Relaxed structures from a DFT study of a free-standing (101) film of 6 cation layers cut from anatase (I41/amd) TiO2; 2×1 cell, bare, doped with 1 Al for Ti and 1 interstitial H per 39 Å² cell

They can include metastable forms, forms that only their symmetry keeps from distorting, and reference structures, such as a clean host or a free molecule. Many lattices were held, and may come from another functional. Learned potentials proposed many of the starting structures, and made any amorphous part.

A film (1 Al, 1 H, 48 O and 23 Ti atoms), relaxed in r2SCAN+rVV10:
73
Lattice="7.5494 0 0 1.8873 5.1251 0 0 0 34.3" pbc="T T F"
O 3.765 3.176 6.985
O 7.539 3.175 6.985
O 3.764 0.16 7.637
O 7.539 0.16 7.637
Ti 3.764 4.774 7.85
Ti 7.539 4.774 7.849
O 1.877 1.613 8.387
O 5.652 1.613 8.386
Ti 3.765 1.996 8.399
Ti 7.539 1.996 8.4
O 3.764 3.836 9.355
O 7.539 3.836 9.355
O 3.765 1.589 10.439
O 7.539 1.589 10.44
Ti 3.765 3.339 11.285
Ti 7.539 3.337 11.282
O 1.877 3.744 11.365
O 5.652 3.744 11.365
O 1.877 0.112 11.914
O 5.652 0.113 11.914
Ti 3.765 0.484 12
Ti 7.539 0.481 12.005
O 3.765 2.295 12.823
O 7.54 2.295 12.824
O 3.765 0.106 13.956
O 7.54 0.105 13.958
Ti 7.54 1.904 14.744
Ti 3.767 1.906 14.75
O 1.878 2.293 14.858
O 5.654 2.293 14.856
O 3.766 3.775 15.421
O 7.54 3.776 15.418
Ti 1.878 4.147 15.54
Ti 5.654 4.154 15.527
O 3.765 0.847 16.315
O 7.541 0.848 16.317
O 1.876 3.791 17.466
O 5.655 3.791 17.46
Ti 3.767 0.484 18.246
Ti 7.538 0.483 18.229
O 1.877 0.862 18.359
O 5.654 0.862 18.356
O 3.766 2.343 18.917
O 7.539 2.343 18.926
Ti 5.654 2.731 19.027
Ti 1.877 2.712 19.056
O 1.883 4.542 19.818
O 5.65 4.538 19.818
O 1.887 2.364 20.97
O 5.639 2.357 20.953
Ti 1.871 4.163 21.719
Ti 5.662 4.163 21.771
O 3.764 4.529 21.881
O 7.542 4.528 21.855
O 3.77 0.898 22.404
O 7.534 0.913 22.365
Ti 5.657 1.306 22.493
Ti 1.871 1.248 22.559
O 5.671 3.064 23.34
O 1.868 3.097 23.355
O 5.672 0.829 24.408
O 1.846 0.874 24.41
Ti 1.881 2.706 25.219
Ti 5.665 2.682 25.373
O 3.758 3.101 25.407
O 7.562 3.015 25.466
Al 3.77 4.906 25.822
Ti 7.562 5.013 25.911
O 1.909 4.533 26.047
O 5.641 4.513 26.051
O 1.98 1.346 26.811
O 5.597 1.482 26.789
H 2.794 1.456 27.315

A film (1 Al, 1 H, 48 O and 23 Ti atoms), relaxed in r2SCAN+rVV10:
73
Lattice="7.5494 0 0 1.8873 5.1251 0 0 0 34.4" pbc="T T F"
O 3.799 3.179 7.016
O 7.573 3.18 7.015
O 3.798 0.165 7.666
O 7.573 0.165 7.665
Ti 3.798 4.778 7.881
Ti 7.573 4.779 7.881
O 1.911 1.616 8.419
O 5.685 1.616 8.42
Ti 3.798 2 8.431
Ti 7.573 2.001 8.429
O 3.797 3.84 9.386
O 7.571 3.84 9.386
O 3.797 1.591 10.471
O 7.572 1.591 10.47
Ti 3.796 3.339 11.314
Ti 7.571 3.34 11.316
O 1.909 3.745 11.395
O 5.683 3.745 11.396
O 1.908 0.114 11.944
O 5.683 0.114 11.944
Ti 3.796 0.483 12.035
Ti 7.571 0.486 12.029
O 3.795 2.296 12.855
O 7.568 2.296 12.854
O 3.794 0.104 13.988
O 7.569 0.105 13.985
Ti 3.792 1.902 14.775
Ti 7.567 1.905 14.781
O 1.906 2.291 14.885
O 5.679 2.29 14.889
O 3.792 3.775 15.448
O 7.567 3.774 15.448
Ti 5.68 4.145 15.569
Ti 1.907 4.152 15.555
O 3.79 0.845 16.347
O 7.565 0.844 16.345
O 1.903 3.786 17.486
O 5.679 3.787 17.497
Ti 3.788 0.476 18.259
Ti 7.564 0.478 18.274
O 1.902 0.853 18.386
O 5.675 0.857 18.387
O 3.788 2.34 18.947
O 7.564 2.335 18.95
Ti 1.902 2.725 19.051
Ti 5.675 2.706 19.086
O 1.889 4.529 19.843
O 5.68 4.537 19.851
O 1.903 2.351 20.977
O 5.672 2.354 20.999
Ti 5.658 4.151 21.75
Ti 1.904 4.157 21.795
O 3.784 4.527 21.874
O 7.552 4.513 21.916
O 3.777 0.893 22.432
O 7.562 0.9 22.394
Ti 1.897 1.302 22.516
Ti 5.665 1.235 22.591
O 1.914 3.06 23.364
O 5.624 3.083 23.384
O 1.849 0.827 24.432
O 5.725 0.86 24.441
Ti 5.647 2.695 25.245
Ti 1.878 2.674 25.4
O 7.53 3.086 25.43
O 3.778 3.014 25.487
Al 7.539 4.89 25.853
Ti 3.759 5.008 25.931
O 1.853 4.51 26.093
O 5.671 4.512 26.063
O 5.596 1.333 26.839
O 1.899 1.473 26.816
H 4.812 1.453 27.385

A film (1 Al, 1 H, 48 O and 23 Ti atoms), relaxed in r2SCAN+rVV10:
73
Lattice="7.5494 0 0 1.8873 5.1251 0 0 0 34.4" pbc="T T F"
O 3.779 3.211 6.982
O 7.554 3.211 6.982
O 3.779 0.194 7.637
O 7.554 0.194 7.637
Ti 3.779 4.808 7.85
Ti 7.554 4.808 7.849
O 1.892 1.648 8.383
O 5.667 1.648 8.382
Ti 3.78 2.031 8.396
Ti 7.554 2.031 8.395
O 3.78 3.868 9.354
O 7.554 3.868 9.353
O 3.779 1.62 10.437
O 7.554 1.62 10.436
Ti 3.779 3.368 11.286
Ti 7.553 3.369 11.285
O 1.892 3.773 11.363
O 5.667 3.773 11.364
O 1.892 0.143 11.91
O 5.667 0.143 11.91
Ti 3.779 0.515 11.996
Ti 7.554 0.515 11.994
O 3.78 2.321 12.823
O 7.554 2.322 12.822
O 3.78 0.128 13.953
O 7.556 0.129 13.951
Ti 3.782 1.924 14.755
Ti 7.555 1.928 14.751
O 1.894 2.314 14.854
O 5.668 2.313 14.856
O 3.782 3.798 15.416
O 7.555 3.798 15.414
Ti 1.894 4.176 15.516
Ti 5.668 4.178 15.522
O 3.782 0.861 16.317
O 7.555 0.864 16.314
O 1.895 3.801 17.449
O 5.671 3.799 17.459
Ti 7.553 0.49 18.246
Ti 3.786 0.484 18.258
O 1.895 0.864 18.354
O 5.67 0.868 18.357
O 7.556 2.349 18.918
O 3.785 2.352 18.917
Ti 1.897 2.736 19.004
Ti 5.67 2.746 19.025
O 1.884 4.531 19.812
O 5.678 4.534 19.822
O 1.903 2.337 20.931
O 5.668 2.344 20.968
Ti 1.9 4.141 21.762
Ti 5.662 4.128 21.805
O 3.781 4.514 21.84
O 7.557 4.511 21.884
O 3.783 0.877 22.422
O 7.559 0.888 22.374
Ti 1.894 1.291 22.46
Ti 5.67 1.27 22.488
O 1.906 3.026 23.318
O 5.642 3.054 23.362
O 1.863 0.761 24.386
O 5.732 0.842 24.43
Al 5.651 2.646 25.238
O 7.528 2.982 25.332
Ti 1.921 2.564 25.356
O 3.779 2.94 25.376
Ti 7.55 4.843 25.798
Ti 3.788 4.905 25.863
O 5.667 4.4 26.045
O 1.871 4.416 26.114
O 1.922 1.364 26.771
O 5.586 1.465 26.794
H 4.876 1.642 27.418

A film (1 Al, 1 H, 48 O and 23 Ti atoms), relaxed in r2SCAN+rVV10:
73
Lattice="7.5494 0 0 1.8873 5.1251 0 0 0 33.8" pbc="T T F"
O 3.763 3.16 6.989
O 7.537 3.161 6.99
O 3.763 0.148 7.639
O 7.537 0.148 7.639
Ti 3.762 4.76 7.849
Ti 7.538 4.761 7.854
O 1.875 1.599 8.393
O 5.65 1.599 8.394
Ti 3.763 1.981 8.408
Ti 7.538 1.982 8.406
O 3.764 3.826 9.358
O 7.538 3.824 9.36
O 3.764 1.578 10.447
O 7.539 1.578 10.447
Ti 3.763 3.324 11.278
Ti 7.54 3.327 11.289
O 1.878 3.733 11.369
O 5.651 3.733 11.371
O 1.877 0.102 11.921
O 5.652 0.1 11.921
Ti 3.763 0.463 12.022
Ti 7.54 0.472 12.01
O 3.765 2.289 12.828
O 7.54 2.286 12.83
O 3.767 0.101 13.968
O 7.538 0.098 13.966
Ti 3.763 1.901 14.729
Ti 7.544 1.9 14.755
O 1.88 2.285 14.865
O 5.652 2.289 14.864
O 3.764 3.772 15.423
O 7.542 3.766 15.435
Ti 1.88 4.148 15.545
Ti 5.651 4.122 15.573
O 7.534 0.845 16.323
O 3.771 0.854 16.321
O 1.89 3.799 17.478
O 5.644 3.798 17.48
Ti 3.758 0.491 18.187
Ti 7.548 0.493 18.253
O 1.882 0.867 18.365
O 5.648 0.859 18.381
O 3.762 2.343 18.95
O 7.543 2.35 18.904
Ti 1.88 2.739 19.053
Ti 5.648 2.669 19.131
O 1.875 4.559 19.84
O 5.651 4.552 19.821
O 1.83 2.386 20.963
O 5.706 2.369 20.997
Ti 5.696 4.264 21.639
Ti 1.875 4.231 21.792
O 3.766 4.561 21.868
O 7.529 4.567 21.933
O 3.779 0.958 22.378
O 7.515 0.938 22.454
Ti 1.88 1.324 22.476
Al 5.644 1.257 22.514
O 1.954 3.063 23.361
H 4.439 3.149 23.407
O 5.41 3.054 23.367
O 1.911 0.777 24.428
O 5.637 0.83 24.389
O 7.52 3.008 25.306
Ti 1.89 2.624 25.353
O 3.767 2.988 25.447
Ti 5.665 2.598 25.475
Ti 7.534 4.949 25.846
Ti 3.762 4.985 25.938
O 1.864 4.454 26.094
O 5.658 4.455 26.166
O 5.685 1.391 26.811
O 1.834 1.45 26.793

A film (1 Al, 1 H, 48 O and 23 Ti atoms), relaxed in r2SCAN+rVV10:
73
Lattice="7.5494 0 0 1.8873 5.1251 0 0 0 33.8" pbc="T T F"
O 3.765 3.186 6.994
O 7.54 3.186 6.993
O 3.766 0.169 7.647
O 7.541 0.17 7.647
Ti 3.766 4.783 7.861
Ti 7.54 4.784 7.86
O 1.879 1.622 8.396
O 5.653 1.622 8.396
Ti 3.766 2.007 8.408
Ti 7.541 2.006 8.406
O 3.767 3.844 9.365
O 7.541 3.844 9.364
O 3.767 1.595 10.45
O 7.542 1.596 10.447
Ti 3.768 3.341 11.298
Ti 7.541 3.346 11.295
O 1.88 3.75 11.374
O 5.655 3.749 11.376
O 1.881 0.118 11.924
O 5.655 0.118 11.922
Ti 3.766 0.491 12.012
Ti 7.543 0.49 12.004
O 3.768 2.297 12.835
O 7.543 2.299 12.833
O 3.77 0.104 13.969
O 7.542 0.106 13.961
Ti 3.774 1.899 14.77
Ti 7.54 1.909 14.758
O 1.882 2.29 14.868
O 5.657 2.293 14.868
O 3.771 3.777 15.429
O 7.542 3.773 15.434
Ti 1.884 4.151 15.523
Ti 5.655 4.159 15.548
O 3.778 0.842 16.33
O 7.534 0.841 16.322
O 1.891 3.781 17.458
O 5.649 3.781 17.488
Ti 7.541 0.479 18.243
Ti 3.772 0.459 18.286
O 1.88 0.853 18.353
O 5.659 0.853 18.386
O 7.544 2.335 18.909
O 3.77 2.327 18.962
Ti 1.882 2.716 19.007
Ti 5.657 2.717 19.061
O 1.876 4.516 19.818
O 5.661 4.538 19.838
O 1.835 2.316 20.944
O 5.711 2.396 21.017
Ti 1.911 4.12 21.741
Al 5.666 4.182 21.664
O 3.778 4.478 21.809
O 7.523 4.483 21.868
O 3.765 0.844 22.334
O 7.543 0.84 22.436
Ti 1.91 1.228 22.441
Ti 5.65 1.176 22.405
O 1.968 2.999 23.334
O 5.42 3.196 23.362
H 4.452 3.297 23.412
O 1.918 0.758 24.407
O 5.634 0.897 24.403
Ti 1.891 2.646 25.308
O 7.526 3.056 25.278
O 3.771 3.018 25.443
Ti 5.675 2.653 25.457
Ti 3.762 5.008 25.936
Ti 7.542 4.996 25.862
O 1.862 4.479 26.075
O 5.67 4.495 26.18
O 5.709 1.441 26.807
O 1.821 1.486 26.763

A film (1 Al, 1 H, 48 O and 23 Ti atoms), relaxed in r2SCAN+rVV10:
73
Lattice="7.5494 0 0 1.8873 5.1251 0 0 0 33.9" pbc="T T F"
O 3.801 3.145 7.014
O 7.575 3.144 7.018
O 3.801 0.132 7.662
O 7.576 0.132 7.664
Ti 3.8 4.746 7.875
Ti 7.576 4.744 7.879
O 1.913 1.583 8.419
O 5.688 1.583 8.421
Ti 3.801 1.965 8.43
Ti 7.575 1.967 8.436
O 3.799 3.81 9.383
O 7.576 3.81 9.386
O 3.8 1.563 10.471
O 7.576 1.563 10.477
Ti 3.798 3.317 11.305
Ti 7.577 3.306 11.316
O 1.913 3.718 11.399
O 5.687 3.719 11.394
O 1.912 0.086 11.948
O 5.688 0.087 11.949
Ti 3.802 0.452 12.034
Ti 7.573 0.455 12.054
O 3.799 2.274 12.851
O 7.573 2.274 12.86
O 3.801 0.087 13.99
O 7.573 0.087 14.001
Ti 3.792 1.902 14.754
Ti 7.577 1.875 14.785
O 1.911 2.275 14.894
O 5.686 2.278 14.889
O 3.798 3.757 15.453
O 7.574 3.756 15.464
Ti 1.909 4.127 15.61
Ti 5.69 4.122 15.565
O 3.794 0.842 16.34
O 7.574 0.834 16.36
O 1.917 3.785 17.516
O 5.683 3.792 17.501
Ti 3.786 0.521 18.215
Ti 7.577 0.446 18.285
O 1.907 0.845 18.414
O 5.685 0.869 18.386
O 3.8 2.341 18.967
O 7.57 2.335 18.953
Ti 5.699 2.703 19.069
Ti 1.896 2.694 19.172
O 5.704 4.571 19.832
O 1.874 4.53 19.884
O 1.889 2.346 21.018
O 5.726 2.414 21.018
Ti 5.659 4.335 21.665
Ti 1.945 4.149 21.828
O 3.782 4.619 21.879
O 7.566 4.551 21.965
O 3.789 0.97 22.393
O 7.576 0.949 22.499
Ti 5.738 1.263 22.493
Al 1.907 1.291 22.552
O 1.982 3.022 23.364
O 5.417 3.174 23.422
H 4.445 3.235 23.48
O 1.946 0.779 24.378
O 5.643 0.907 24.477
Ti 1.9 2.668 25.318
O 7.529 3.065 25.331
Ti 5.682 2.653 25.55
O 3.787 3.025 25.48
Ti 3.78 5.026 25.908
Ti 7.554 4.997 25.922
O 1.879 4.496 26.08
O 5.676 4.506 26.224
O 1.83 1.489 26.753
O 5.72 1.439 26.886

A film (1 Al, 1 H, 48 O and 23 Ti atoms), relaxed in r2SCAN+rVV10:
73
Lattice="7.5494 0 0 1.8873 5.1251 0 0 0 33.8" pbc="T T F"
O 3.772 3.204 7.023
O 7.549 3.212 7.007
O 3.773 0.192 7.674
O 7.548 0.195 7.659
Ti 3.775 4.802 7.884
Ti 7.547 4.811 7.878
O 1.885 1.646 8.425
O 5.662 1.646 8.413
Ti 3.772 2.028 8.446
Ti 7.55 2.029 8.413
O 3.774 3.87 9.391
O 7.55 3.868 9.382
O 3.784 1.621 10.483
O 7.534 1.612 10.46
Ti 3.774 3.332 11.317
Ti 7.549 3.376 11.308
O 1.889 3.773 11.388
O 5.659 3.768 11.402
O 1.88 0.146 11.939
O 5.666 0.118 11.994
Ti 7.564 0.522 11.998
Ti 3.755 0.484 12.093
O 7.561 2.33 12.845
O 3.772 2.32 12.881
O 3.747 0.118 13.985
O 7.558 0.158 13.996
H 7.537 4.475 14.383
Ti 3.792 1.895 14.797
Ti 7.519 1.875 14.772
O 1.876 2.385 14.922
O 5.684 2.352 14.945
O 7.506 4.016 15.243
O 3.82 3.827 15.492
Ti 2.053 4.168 15.621
Al 5.625 4.17 15.586
O 3.729 0.806 16.313
O 7.616 0.898 16.365
O 5.755 3.767 17.414
O 1.791 3.791 17.464
Ti 3.784 0.487 18.217
Ti 7.537 0.487 18.298
O 1.891 0.838 18.396
O 5.663 0.862 18.354
O 3.773 2.366 18.85
O 7.554 2.321 18.969
Ti 5.667 2.76 18.968
Ti 1.892 2.701 19.05
O 1.896 4.507 19.832
O 5.661 4.514 19.792
O 5.638 2.32 20.94
O 1.919 2.317 20.955
Ti 1.89 4.129 21.793
Ti 5.666 4.113 21.76
O 7.551 4.494 21.848
O 3.781 4.499 21.863
O 3.778 0.86 22.413
O 7.554 0.87 22.399
Ti 1.899 1.262 22.496
Ti 5.659 1.278 22.469
O 1.889 3.02 23.34
O 5.669 3.02 23.326
O 1.888 0.771 24.421
O 5.671 0.771 24.413
Ti 1.891 2.609 25.382
Ti 5.667 2.606 25.369
O 3.779 2.993 25.384
O 7.554 2.993 25.386
Ti 3.78 4.954 25.925
Ti 7.553 4.958 25.916
O 1.892 4.444 26.141
O 5.666 4.446 26.132
O 1.894 1.427 26.793
O 5.665 1.43 26.785

A film (1 Al, 1 H, 48 O and 23 Ti atoms), relaxed in r2SCAN+rVV10:
73
Lattice="7.5494 0 0 1.8873 5.1251 0 0 0 33.8" pbc="T T F"
O 3.775 3.121 7.014
O 7.549 3.123 7.01
O 3.774 0.107 7.664
O 7.549 0.107 7.661
Ti 3.774 4.72 7.877
Ti 7.549 4.722 7.876
O 1.887 1.559 8.414
O 5.662 1.558 8.416
Ti 3.774 1.942 8.43
Ti 7.549 1.943 8.423
O 3.774 3.784 9.383
O 7.548 3.782 9.38
O 3.771 1.536 10.47
O 7.551 1.536 10.466
Ti 3.772 3.279 11.312
Ti 7.547 3.29 11.311
O 1.886 3.692 11.391
O 5.659 3.689 11.393
O 1.885 0.059 11.948
O 5.66 0.059 11.936
Ti 3.771 0.426 12.041
Ti 7.549 0.433 12.02
O 3.774 2.239 12.854
O 7.545 2.244 12.851
O 3.784 0.049 13.991
O 7.536 0.053 13.979
Ti 3.769 1.83 14.774
Ti 7.548 1.863 14.779
O 1.886 2.239 14.881
O 5.658 2.235 14.899
O 3.77 3.726 15.419
O 7.551 3.715 15.476
Ti 1.894 4.108 15.534
Ti 5.646 4.075 15.594
O 7.557 0.795 16.336
O 3.761 0.79 16.358
O 5.606 3.722 17.503
O 1.959 3.766 17.49
Ti 3.805 0.355 18.257
Ti 7.531 0.464 18.27
O 1.91 0.899 18.4
O 5.643 0.907 18.361
O 7.517 2.368 18.909
Ti 1.746 2.729 19.03
Al 5.704 2.687 19.062
O 3.823 2.348 19.224
O 5.708 4.447 19.823
O 1.849 4.534 19.837
H 3.785 2.14 20.176
O 5.738 2.276 20.922
O 1.872 2.318 20.966
Ti 5.705 4.116 21.742
Ti 1.903 4.114 21.808
O 3.796 4.474 21.852
O 7.575 4.476 21.904
O 3.796 0.88 22.32
O 7.58 0.846 22.449
Ti 1.907 1.243 22.5
Ti 5.694 1.282 22.469
O 1.924 2.998 23.35
O 5.673 3 23.318
O 1.955 0.746 24.417
O 5.649 0.755 24.417
Ti 1.914 2.595 25.38
Ti 5.687 2.58 25.373
O 3.803 2.972 25.4
O 7.573 2.972 25.373
Ti 3.81 4.936 25.926
Ti 7.567 4.936 25.915
O 1.913 4.43 26.12
O 5.689 4.421 26.15
O 1.9 1.409 26.79
O 5.7 1.408 26.788

A film (1 Al, 1 H, 48 O and 23 Ti atoms), relaxed in r2SCAN+rVV10:
73
Lattice="7.5494 0 0 1.8873 5.1251 0 0 0 33.8" pbc="T T F"
O 3.797 3.18 7.005
O 7.589 3.181 6.998
O 3.806 0.167 7.647
O 7.582 0.162 7.663
Ti 3.813 4.778 7.876
Ti 7.576 4.779 7.865
O 1.921 1.617 8.418
O 5.692 1.617 8.395
Ti 3.807 2.008 8.42
Ti 7.58 1.997 8.409
O 3.833 3.833 9.375
O 7.558 3.841 9.371
O 7.568 1.591 10.445
O 3.819 1.588 10.478
Ti 3.81 3.323 11.327
Ti 7.582 3.349 11.295
O 1.919 3.755 11.343
O 5.701 3.735 11.427
O 1.922 0.11 11.923
O 5.696 0.111 11.943
Ti 3.802 0.485 12.042
Ti 7.588 0.48 11.985
O 7.638 2.282 12.828
O 3.766 2.312 12.861
O 0.044 0.073 13.957
O 3.795 0.158 14.014
Al 3.795 1.944 14.67
Ti 7.635 1.883 14.728
O 5.696 2.292 14.777
O 1.952 2.207 14.92
O 3.812 3.73 15.382
O 7.6 3.729 15.426
Ti 5.679 4.064 15.419
Ti 1.946 4.097 15.491
O 7.49 0.813 16.32
O 4.088 0.976 16.326
H 5.06 1.055 16.359
O 1.962 3.78 17.463
O 5.665 3.829 17.452
Ti 7.589 0.479 18.208
Ti 3.781 0.449 18.332
O 1.942 0.868 18.274
O 5.706 0.851 18.39
O 7.596 2.345 18.898
O 3.82 2.327 18.967
Ti 1.939 2.749 19.013
Ti 5.71 2.719 19.009
O 1.952 4.522 19.819
O 5.697 4.523 19.844
O 1.915 2.316 20.952
O 5.726 2.33 20.96
Ti 1.94 4.124 21.768
Ti 5.706 4.113 21.821
O 3.823 4.49 21.875
O 7.597 4.501 21.863
O 3.822 0.871 22.414
O 7.598 0.861 22.42
Ti 1.933 1.28 22.491
Ti 5.713 1.262 22.485
O 1.935 3.017 23.339
O 5.714 3.019 23.353
O 1.94 0.767 24.426
O 5.708 0.769 24.425
Ti 1.94 2.603 25.382
Ti 5.712 2.6 25.396
O 3.825 2.986 25.397
O 7.599 2.986 25.397
Ti 7.6 4.948 25.926
Ti 3.825 4.953 25.929
O 1.938 4.441 26.14
O 5.712 4.439 26.149
O 1.937 1.424 26.797
O 5.713 1.418 26.802
